DFT results

Crystal & Symmetry & Theory & Remark & Energy of mixing from CaPdSeO6 and CaPdTeO6 in the P312 structure [meV/atom] \\
\hline
Ca$_2$Pd$_2$TeSeO$_{12}$ & C2, no. 5 & optB86b-vdW & doubtful: it includes the strain energy of another functional's geometry & 1.962 \\